Simulation summary

Compound & Space group & Theory & d$_{NN}$(Cr–F) [angstrom] & d$_{NN}$(Sr–F) [angstrom] & d$_{NN}$(Rb–F) [angstrom] \\
\hline
RbSrCrF6 & Imma & r²SCAN+U & 1.89 & 2.36 & 2.84 \\